DFT results

Formula, Space group, Functional, Result, lab value
Zn3In2O4, "P-3m1, No. 164", r²SCAN, mass density 6.29 g/cm³; decomposition energy ΔE_d (compound minus competing phases) 17 meV per atom; cohesive energy of the solid 3.70 eV per atom; electronic density of states at the Fermi level N(E_F) 0.10 per eV per atom, -
Zr18Mo8NiSi, "P-6m2, No. 187", r²SCAN, mass density 7.25 g/cm³; decomposition energy ΔE_d (compound minus competing phases) 24 meV per atom; cohesive energy of the solid 5.76 eV per atom; electronic density of states at the Fermi level N(E_F) 0.79 per eV per atom, -
Sc3MgPtP5, P21/m, r2SCAN+rVV10, mass density 4.69 g/cm³; cohesive energy of the solid 5.07 eV per atom; electronic density of states at the Fermi level N(E_F) 0.147 per eV per atom, -
Y3TiPd12, "Im-3m, No. 229", r²SCAN, mass density 9.98 g/cm³; decomposition energy ΔE_d (compound minus competing phases) 9 meV per atom; cohesive energy of the solid 4.96 eV per atom; electronic density of states at the Fermi level N(E_F) 0.34 per eV per atom, -
Y2Te2S, "Cmcm, No. 63", r2SCAN+rVV10, mass density 5.45 g/cm³; decomposition energy ΔE_d (compound minus competing phases) 16 meV per atom; cohesive energy of the solid 5.27 eV per atom, -
Ba3Mg2In3, "Cmcm, No. 63", r²SCAN, mass density 4.73 g/cm³; decomposition energy ΔE_d (compound minus competing phases) 38 meV per atom; cohesive energy of the solid 2.53 eV per atom; electronic density of states at the Fermi level N(E_F) 0.73 per eV per atom, -
TiTa3N6, "Cmcm, No. 63", r²SCAN, mass density 9.39 g/cm³; decomposition energy ΔE_d (compound minus competing phases) 194 meV per atom; cohesive energy of the solid 6.94 eV per atom; electronic density of states at the Fermi level N(E_F) 0.14 per eV per atom, -
Cu2ThO4, "I4_1/a, No. 88", r²SCAN, mass density 8.44 g/cm³; decomposition energy ΔE_d (compound minus competing phases) 80 meV per atom; cohesive energy of the solid 5.74 eV per atom, -
Tl4O(CO3), "P-1, No. 2", r²SCAN, mass density 7.88 g/cm³; decomposition energy ΔE_d (compound minus competing phases) 58 meV per atom; cohesive energy of the solid 4.02 eV per atom, -
YGaO2, "R-3m, No. 166", r²SCAN, mass density 5.13 g/cm³; decomposition energy ΔE_d (compound minus competing phases) 117 meV per atom; cohesive energy of the solid 5.92 eV per atom; electronic density of states at the Fermi level N(E_F) 0.08 per eV per atom, -
fluorite-type tin dioxide, -, r2SCAN+rVV10, mass density 7.75 g/cm³; cohesive energy of the solid 4.75 eV per atom, "SnO2 (P42/mnm): cohesive energy = 4.76 eV per atom (heats of formation); SnO2 (cassiterite, P42/mnm): density = 7 g/cm³ (synthetic)"
Co5Ga4, "I4/mmm, No. 139", r²SCAN, mass density 9.07 g/cm³; decomposition energy ΔE_d (compound minus competing phases) 23 meV per atom; cohesive energy of the solid 4.03 eV per atom; electronic density of states at the Fermi level N(E_F) 0.47 per eV per atom, -
La2FeTe4, "P-1, No. 2", r2SCAN+rVV10, mass density 6.62 g/cm³; decomposition energy ΔE_d (compound minus competing phases) 139 meV per atom; cohesive energy of the solid 4.61 eV per atom; electronic density of states at the Fermi level N(E_F) 0.03 per eV per atom, -
CoFe2In3AlO10, R3m, r2SCAN+U, mass density 5.92 g/cm³; decomposition energy ΔE_d (compound minus competing phases) 32 meV per atom, -
CuMnSBr, "Pmn2_1, No. 31", r2SCAN+U+rVV10, mass density 4.31 g/cm³; decomposition energy ΔE_d (compound minus competing phases) 115 meV per atom, -
Ba2NiSeO6, "P6_3mc, No. 186", r2SCAN+U, mass density 6.38 g/cm³; decomposition energy ΔE_d (compound minus competing phases) 40 meV per atom, -